Calculated properties

Q: What does hybrid DFT (HSE06) give for interstitial P in h-BN in P63/mmc?
A: The distance from the P atom to its nearest neighbour, B (charge -3) is 1.95 Å.